DFT results

Compound	Space group	Case	Functional	Remark	Shortest Pd–Te separation, defect charge +1 [Å]	off-center displacement of Pd (charge state +1) [Å]	Shortest Pd–Te separation, defect charge 0 [Å]	off-center displacement of Pd (charge state 0) [Å]	Shortest Pd–Te separation, defect charge -1 [Å]	off-center displacement of Pd (charge state -1) [Å]
2H-MoTe2	P63/mmc	Mo-site Pd	HSE06	this charge state isn't settled	2.66	0.29	2.67	0.04	2.66	0.10